[DD-RSH-CAM] rhombohedral GeTe, Li in an interstitial position (Li_i): nearest-neighbour Li–Te distance, charge state +1 = 2.69 angstrom